cristobalite-type boron arsenate, beryllium-on-boron substitution
functional: r2SCAN with HSE06 band edges
remark: further charges may be stable
acceptor ionization energy (-/0): 1.64 eV
(-/0) acceptor level below the conduction band: 5.22 eV